Computed values

At the GGA-PBEsol level, tetragonal AgBaSeF [P4/nmm] (remark: without LO-TO splitting) shows a highest Γ-point phonon frequency of 263 cm-1.